Computed values

According to harmonic transition-state theory on r²SCAN+rVV10//rev-vdW-DF2, SiI₃N(CH₃)₂* → N(CH₃)₂* + SiI₃* on the Si-terminated C49-TiSi₂(021) surface (a < c < b) (remark: the same calculation in rev-vdW-DF2 missed its lab check on barriers; only an estimate, as no saddle converged) has a log10 of the forward rate constant in s⁻¹ (200 °C) of -1.6, a log10 of the forward rate constant in s⁻¹ (300 °C) of 0.9, a log10 of the forward rate constant in s⁻¹ (400 °C) of 2.7 and a log10 of the reaction probability per collision from the gas (300 °C) of -11.3.

At the harmonic transition-state theory on RPBE//rev-vdW-DF2 level, the dissociation step *CHCHCCH → *CHCHC + *CH on the (211) facet of Rh shows a log10 of the forward rate constant in s⁻¹ (200 °C) of 6.8, a log10 of the forward rate constant in s⁻¹ (300 °C) of 7.8, a log10 of the forward rate constant in s⁻¹ (400 °C) of 8.6 and a log10 of the backward rate constant in s⁻¹ (300 °C, per site at unit coverages) of 2.1.

According to harmonic transition-state theory on rev-vdW-DF2, N(CH₃)₂ transfer from adsorbed Zn(N(CH₃)₂) to the Mo(110) surface leaving a bare Zn adatom (remark: this method missed its lab check on barriers; the saddle has no imaginary mode on a rigid slab; the barrier may be too low, as DFT didn't follow the whole path) has a log10 of the forward rate constant in s⁻¹ (200 °C) of 12.9, a log10 of the forward rate constant in s⁻¹ (300 °C) of 13.0, a log10 of the forward rate constant in s⁻¹ (400 °C) of 13.0 and a log10 of the backward rate constant in s⁻¹ (300 °C, per site at unit coverages) of 7.8.

According to harmonic transition-state theory on r²SCAN+rVV10//rev-vdW-DF2, the reaction Ru(dmpd)2* → Ru(CH3C(CH)CHC(CH2)CH3)(dmpd)* + H* on Ru(0001) precovered with 7.5 NH per nm² (1.59 nm² cell, dmpd: 2,4-dimethylpentadienyl) (remark: the same calculation in rev-vdW-DF2 missed its lab check on clean surfaces' barriers; the barrier may be too high, as the path starts above the reactants' lowest state; may be too fast, as any rise to the separated fragments isn't counted) has a log10 of the forward rate constant in s⁻¹ (200 °C) of 10.9, a log10 of the forward rate constant in s⁻¹ (300 °C) of 11.2, a log10 of the forward rate constant in s⁻¹ (400 °C) of 11.4 and a log10 of the reaction probability per collision from the gas (300 °C, if the layer doesn't block it) of -1.6.

According to harmonic transition-state theory on RPBE//rev-vdW-DF2, the reaction CO* → C* + O* on Ni/Si-terminated NiSi(111) has a log10 of the forward rate constant in s⁻¹ (200 °C) of -2.4, a log10 of the forward rate constant in s⁻¹ (300 °C) of 0.1, a log10 of the forward rate constant in s⁻¹ (400 °C) of 1.9 and a log10 of the reaction probability per collision from the gas (300 °C) of -10.3.

At the harmonic transition-state theory on optB88-vdW//rev-vdW-DF2 level, the reaction CH2CHCCH2* → CH2CHCCH* + H* on Ir(211) (remark: the same calculation in rev-vdW-DF2 missed its lab check on barriers) shows a log10 of the forward rate constant in s⁻¹ (200 °C) of 7.1, a log10 of the forward rate constant in s⁻¹ (300 °C) of 8.1, a log10 of the forward rate constant in s⁻¹ (400 °C) of 8.8 and a log10 of the backward rate constant in s⁻¹ (300 °C, per site at unit coverages) of 4.2.

According to harmonic transition-state theory on optB88-vdW//rev-vdW-DF2, CHCHN(ads) → C₂H₂(ads) + N(ads) on Si-terminated NiSi₂(111) (remark: the same calculation in rev-vdW-DF2 missed its lab check on barriers; the surface itself rearranges) has a log10 of the forward rate constant in s⁻¹ (200 °C) of -6.2, a log10 of the forward rate constant in s⁻¹ (300 °C) of -2.9, a log10 of the forward rate constant in s⁻¹ (400 °C) of -0.5 and a log10 of the backward rate constant in s⁻¹ (300 °C, per site at unit coverages) of 6.1.

According to harmonic transition-state theory on optB88-vdW//rev-vdW-DF2, *Al(N(CH₃)₂)3Br → *Al(N(CH₃)₂)2Br + *N(CH₃)₂ on Al₃Ta(110) (Al-terminated) (remark: the same calculation in rev-vdW-DF2 missed its lab check on barriers; the barrier may be too low, as DFT didn't follow the whole path) has a log10 of the forward rate constant in s⁻¹ (200 °C) of 9.8, a log10 of the forward rate constant in s⁻¹ (300 °C) of 10.4, a log10 of the forward rate constant in s⁻¹ (400 °C) of 10.7 and a log10 of the backward rate constant in s⁻¹ (300 °C, per site at unit coverages) of 1.0.

According to harmonic transition-state theory on r²SCAN+rVV10//rev-vdW-DF2, Al(CH₃)₂BrCl(a) → Al(CH₃)BrCl(a) + CH₃(a) at the Al-terminated Al₃Ti(110) surface (remark: the same calculation in rev-vdW-DF2 missed its lab check on barriers) has a log10 of the forward rate constant in s⁻¹ (200 °C) of 2.0, a log10 of the forward rate constant in s⁻¹ (300 °C) of 3.7, a log10 of the forward rate constant in s⁻¹ (400 °C) of 4.9 and a log10 of the backward rate constant in s⁻¹ (300 °C, per site at unit coverages) of -0.3.

At the harmonic transition-state theory on rev-vdW-DF2 level, the surface reaction SiCl₂CH₂CHCH₂* → SiClCH₂CHCH₂* + Cl* on the Si-terminated IrSi(011) surface (axes b < a < c) (remark: this method missed its lab check on barriers; no saddle was found on the path) shows a log10 of the forward rate constant in s⁻¹ (200 °C) of 13.0, a log10 of the forward rate constant in s⁻¹ (300 °C) of 13.1, a log10 of the forward rate constant in s⁻¹ (400 °C) of 13.1 and a log10 of the backward rate constant in s⁻¹ (300 °C, per site at unit coverages) of 8.2.

At the harmonic transition-state theory on r²SCAN+rVV10//rev-vdW-DF2 level, fluorine transfer from adsorbed SiH₃F to the Si-terminated (101̄1) surface of hexagonal MoSi₂ to form adsorbed SiH₃ (remark: the same calculation in rev-vdW-DF2 missed its lab check on barriers) shows a log10 of the forward rate constant in s⁻¹ (200 °C) of 3.5, a log10 of the forward rate constant in s⁻¹ (300 °C) of 4.8, a log10 of the forward rate constant in s⁻¹ (400 °C) of 5.8, a log10 of the backward rate constant in s⁻¹ (300 °C, per site at unit coverages) of -1.4 and a log10 of the reaction probability per collision from the gas (300 °C) of -7.8.

According to harmonic transition-state theory on r²SCAN+rVV10//rev-vdW-DF2, CNH₂(a) → NH₂(a) + C(a) on the copper (111) surface (remark: the same calculation in rev-vdW-DF2 missed its lab check on barriers) has a log10 of the forward rate constant in s⁻¹ (200 °C) of -11.8, a log10 of the forward rate constant in s⁻¹ (300 °C) of -7.6, a log10 of the forward rate constant in s⁻¹ (400 °C) of -4.6 and a log10 of the backward rate constant in s⁻¹ (300 °C, per site at unit coverages) of 4.8.